DFT results

We ran WC on B3 BeS (+0.75% isotropic strain within the (111) plane) and found that its volume is 14.4 Å³ per atom.